Simulation summary

formula; case; method; remark; infrared intensity per cell for polarization perpendicular to the surface [km/mol]
alpha-cristobalite SiO2 (101) surface carrying 4.9 × 10¹⁴ single silanols/cm²; "band of the O-H stretch of weakly hydrogen-bonded OH bonded to Si (the higher in wavenumber of 2 such; 3 modes per cell) at the reacting site before the step O-H* + HfI4 → O-HfI3* + HI, 1.6 nm² cell"; rev-vdW-DF2; not checked against measurements; 8.3